Simulation summary

HSE12s+SOC gives In3AuNi4 [P4/mmm] a density of states within about 0.2 eV of the Fermi energy of 0.333 states/eV per atom.
hybrid DFT (HSE06) predicts that LaIr2B2 [Fddd] has a density of states within about 0.2 eV of the Fermi energy of 0.324 states/eV per atom.